Simulation summary

* Sr3Rh2O6 (R-3c), at 300 K: r²SCAN phonon frequency at 50% of cumulative κ_lat (grain size 100 nm) 81 cm⁻¹, phonon frequency at 90% of cumulative κ_lat (grain size 100 nm) 229 cm⁻¹